Crystal, Case, Theory, Remark, Result
a-InGaZnO4 (cooling rate 270 K/ps), "O atom (bonded to 1 In and 3 Ga at 1.86 to 2.20 Å), pristine, quenched model 2", r2SCAN, such values missed their lab check; a learned potential made the glass, quadrupole coupling C_Q of ¹⁷O 2.57 MHz; field-gradient asymmetry η 0.07
amorphous 3:1:2 indium-gallium-zinc oxide, "O atom (bonded to 1 Ga and 3 Zn at 1.95 to 2.07 Å), pristine, quenched model 7", LAK on r2SCAN geometries, such values missed their lab check; a learned potential made the glass, quadrupole coupling C_Q of ¹⁷O -3.14 MHz
amorphous 1:1:2 indium-gallium-zinc oxide, "O atom (bonded to 1 In, 1 Ga and 2 Zn; to 1 In, 1 Ga and 1 Zn without the defect; 3.84 Å from the defect) at interstitial H (charge +1; as a hydroxyl; nearest metals Zn at 2.3 Å, Zn at 2.5 Å, Ga at 2.5 Å, In at 2.9 Å and Ga at 3.0 Å)", r2SCAN, such values missed their lab check; a learned potential made the glass, quadrupole coupling C_Q of ¹⁷O 2.34 MHz; field-gradient asymmetry η 0.73
amorphous 1:1:4 indium-gallium-zinc oxide, "O atom (bonded to 1 In and 3 Zn; 3.97 Å from the defect) at an O vacancy holding one H (charge -1; as H on metal; the missing O was bonded to 1 In and 3 Zn; nearest metals Zn at 1.6 Å, Zn at 1.8 Å, In at 2.0 Å, Zn at 2.1 Å and Zn at 3.5 Å)", LAK on r2SCAN geometries, "such values missed their lab check; a learned potential made the glass; it may ionize in a larger cell; metals trap two of the electrons, and in HSE06 such forms are almost never as stable as charge +1", quadrupole coupling C_Q of ¹⁷O -3.63 MHz
a-Ga2O3, "O atom (bonded to 4 Ga at 1.84 to 2.25 Å), pristine, quenched model 2", r2SCAN with semicore states, such values missed their lab check; a learned potential made the glass, quadrupole coupling C_Q of ¹⁷O 4.40 MHz
amorphous In-Ga-Zn oxide (In:Ga:Zn = 4:2:3), "O atom (bonded to 2 In and 1 Zn at 2.03 to 2.21 Å), defect-free, quenched sample 6", HSE06 on r2SCAN geometries, such values missed their lab check; a learned potential made the glass, quadrupole coupling C_Q of ¹⁷O -3.79 MHz
amorphous In-Ga-Zn oxide (In:Ga:Zn = 1:3:2), "O atom (bonded to 1 In, 1 Ga and 1 Zn; 2.92 Å from the defect) at an O vacancy holding two H (charge +2; as one H on metal and a hydroxyl; the missing O was bonded to 2 In, 1 Ga and 1 Zn; nearest metals Ga at 1.7 Å, In at 2.2 Å, Zn at 2.6 Å, In at 2.7 Å and Ga at 3.7 Å)", HSE06 on r2SCAN geometries, such values missed their lab check; a learned potential made the glass, quadrupole coupling C_Q of ¹⁷O 5.09 MHz
amorphous ternary oxide containing indium and zinc in a mole ratio of 1 to 1, "O atom (bonded to 3 In and 1 Zn at 1.94 to 2.19 Å), pristine, quenched model 3", r2SCAN, such values missed their lab check; a learned potential made the glass, quadrupole coupling C_Q of ¹⁷O 2.25 MHz; field-gradient asymmetry η 0.49
amorphous In-Ga-Zn oxide (In:Ga:Zn = 1:4:1), "O atom (bonded to 3 Ga; 3.26 Å from the defect) at interstitial H (charge -1; as a hydroxyl; nearest metals Ga at 2.4 Å, Ga at 2.5 Å, Ga at 2.9 Å, In at 3.1 Å and Ga at 3.3 Å)", HSE06 on r2SCAN geometries, "such values missed their lab check; a learned potential made the glass; metals trap two of the electrons, and in HSE06 such forms are almost never as stable as charge +1", quadrupole coupling C_Q of ¹⁷O 5.03 MHz
amorphous 5:1:6 indium-gallium-zinc oxide, "O atom (bonded to 3 In and 1 Zn at 2.03 to 2.29 Å), pristine, quenched model 1", HSE06 on r2SCAN geometries, such values missed their lab check; a learned potential made the glass, quadrupole coupling C_Q of ¹⁷O 3.46 MHz
amorphous ternary oxide containing indium and gallium in a mole ratio of 1 to 1, "O atom (bonded to 1 In and 2 Ga; 3.58 Å from the defect) at an O vacancy holding one H (charge +1; as H on metal; the missing O was bonded to 2 In and 1 Ga; nearest metals Ga at 1.7 Å, In at 2.1 Å, In at 2.8 Å, Ga at 3.1 Å and Ga at 3.2 Å)", HSE06 on r2SCAN geometries, such values missed their lab check; a learned potential made the glass, quadrupole coupling C_Q of ¹⁷O 4.74 MHz
amorphous ternary oxide containing indium and gallium in a mole ratio of 1 to 2, "O atom (bonded to 2 In and 1 Ga; 3.49 Å from the defect) at an O vacancy holding one H (charge +1; as H on metal; the missing O was bonded to 1 In and 2 Ga; nearest metals Ga at 1.9 Å, Ga at 2.0 Å, In at 2.3 Å, In at 3.3 Å and Ga at 3.5 Å)", LAK on r2SCAN geometries, such values missed their lab check; a learned potential made the glass, quadrupole coupling C_Q of ¹⁷O 5.26 MHz
amorphous 2:1:1 indium-gallium-zinc oxide, "O atom (bonded to 3 In and 1 Ga at 1.97 to 2.22 Å), pristine, quenched model 6", r2SCAN with semicore states, such values missed their lab check; a learned potential made the glass, quadrupole coupling C_Q of ¹⁷O 3.52 MHz